Task: estimate the DFT (r2SCAN) result for Mg4NiIn (Immm).
Answer: phonon-limited resistivity at 300 K along the best direction in r2SCAN, with any correction for spin-orbit coupling 12.26 μΩ cm